Computed values

elementary step CH2N* → HCN* + H* on the Si-terminated (210) surface of TiSi (cell with b < c < a) / harmonic transition-state theory on r2SCAN+rVV10//rev-vdW-DF2 (remark: the same calculation in rev-vdW-DF2 missed its lab check on barriers) / log10 of the forward rate constant in s⁻¹ (200 °C) -0.6 / log10 of the forward rate constant in s⁻¹ (300 °C) 1.8 / log10 of the forward rate constant in s⁻¹ (400 °C) 3.5 / log10 of the backward rate constant in s⁻¹ (300 °C, per site at unit coverages) 5.3
a-SiOCN containing 11 at.% H (Si40O40N18C10H14 cell), one H2O molecule / PBE0-D3(BJ) on r2SCAN+rVV10 geometries (remark: not checked against measurements; the glass is a bond-switching model; for the intact gas, which may also react with the glass) / solution energy at the lowest site (from the free gas, negative if bound, median over 5 cells) -0.74 eV
the aqueous cleavage of the Ge-Si bond of Ge(OSiH3)2(SiH3)-SiH3 (a cluster model of SiGe under its native oxide) by OH⁻, 3 further explicit waters, etchant at 1 mol/L, associative path / ωB97M-V/C-PCM//B3LYP-D4 (remark: this method missed its lab check) / Gibbs energy of the reactant complex relative to the separated reactants (25 °C) 26.9 kJ/mol / Gibbs energy of the first transition state relative to the separated reactants (Ge-O forms and H transfer, 25 °C) 28.2 kJ/mol / Gibbs energy of the first intermediate relative to the separated reactants (adduct, 25 °C) -8.8 kJ/mol / Gibbs energy of the second intermediate relative to the separated reactants (with the bond broken and a new group on the center, 25 °C) 62.7 kJ/mol / Gibbs energy of the third transition state relative to the separated reactants (H transfer, 25 °C) 65.3 kJ/mol / Gibbs energy of the product complex relative to the separated reactants (25 °C) -23.9 kJ/mol
O vacancy occupied by a single H atom in amorphous In-Ga-Zn-O (In:Ga:Zn = 2:1:1), site-averaged value / DD-PBE0 (remark: a learned potential made the glass; not checked against measurements) / reaction energy per H of filling the vacancy from H2 gas (negative if favourable) (charge 0 when empty and +1 when filled, Fermi level at the conduction band minimum) -0.11 eV / reaction energy per H of filling the vacancy from H2 gas (negative if favourable) (charge +2 when empty and +1 when filled, Fermi level at the conduction band minimum) -0.84 eV